Simulation summary

scandium titanium nickel silicide (ScTiNiSi₂) [C2/m]; r²SCAN; unscreened plasma energy of free electrons 2.93 eV; least unscreened plasma energy over polarisations 2.60 eV; lowest plasmon 17.66 eV; sunlight absorbed by an opaque piece 48 %; daylight through a 10 nm film 25 %; width of hyperbolic range 0.00 eV
Fe-Rh-Pd compound Fe₃RhPd₂ [Cmmm]; r²SCAN; unscreened plasma energy of free electrons 5.87 eV; least unscreened plasma energy over polarisations 5.51 eV; plasmonic quality −ε1/ε2 at 633 nm 0.06; sunlight absorbed by an opaque piece 37 %; daylight through a 10 nm film 17 %; width of hyperbolic range 0.00 eV
Sr-Co-Ga compound SrCoGa₂ [Cmcm]; r²SCAN; formation energy -0.28 eV/atom
Ti₄C₂SbS [P6̄m2]; r²SCAN; states at the Fermi level 0.43 per eV per atom
cesium bismuth plutonium telluride (Cs₃Bi₂PuTe₆) [C2/m]; r2SCAN+rVV10; volume 40.6 Å³/atom
BiRhO3 [Pnma]; r²SCAN; elastic constant (C44) 44.5 GPa; elastic constant (C55) 91.0 GPa; elastic constant (C66) 76.3 GPa
Y-Pd-Cu compound YPd₃Cu₂ [P6/mmm]; r²SCAN; volume 16.5 Å³/atom
La₄SiAsSe₂ [P2/m]; r2SCAN+rVV10; field gradient Vzz (Si) 0.31 ×10²¹ V/m²; field gradient's asymmetry (Si) 0.23; field gradient Vzz (As) 1.49 ×10²¹ V/m²; field gradient's asymmetry (As) 0.48; quadrupole coupling size (As) 11.2 MHz; highest NQR line (As) 5.83 MHz